Computed values

Q: What does r²SCAN give for HfCrCo [Amm2]?
A: The resistivity times mean free path along worst axis is 29.1 ×10⁻¹⁶ Ω m² and the spin polarisation of current is 5 %.

Task: estimate the r²SCAN result for orthorhombic OsW$_2$B$_2$ [Pnnm, no. 58].
Answer: resistivity times mean free path along worst axis 20.2 ×10⁻¹⁶ Ω m²